DFT results

r2SCAN with HSE06 band edges predicts that interstitial Mn in InAl3P4 (P-43m) (an ordered alloy) (remark: a lower state may be missing) has a highest stable charge state of 2 e and a minimum stable charge state of 0.00 e.

DD-RSH-CAM predicts that Ta on Ga's site in Ga3AlP4 (P-43m) (an ordered alloy) has a highest stable charge state of 2 e.

DD-RSH-CAM predicts that substitutional O on the P site (O$_{P}$) in GaAl$_{3}$P$_{4}$ (#215) (ordered alloy) (remark: this method missed its lab check) has a highest stable charge state of 1 e and a minimum stable charge state of -1 e.

DD-RSH-CAM gives substitutional vanadium on the Li site in ferroelectric LN (remark: a further charge may be stable; this method missed its lab check) a highest stable charge state of 4 e.